Simulation summary

HSE predicts that a Ba substitutional on Hf neighboring a Ta substitutional on Hf (Ba_Hf–Ta_Hf) in baddeleyite-type hafnium oxide (charge 0, spin 1/2, about C1 symmetry, nucleus: Hf with 7 O at 2.00 to 2.77 Å, 2.77 Å from the atom with the most spin) (remark: this charge is never the stable one; the isotropic part lacks core polarization) has a ¹⁷⁷Hf principal hyperfine coupling constant (smallest in magnitude) of -14.4 MHz, a ¹⁷⁷Hf HFC principal value A_ii (second largest in magnitude) of -15.3 MHz and a principal component of A(¹⁷⁷Hf) with the largest absolute value of -15.5 MHz.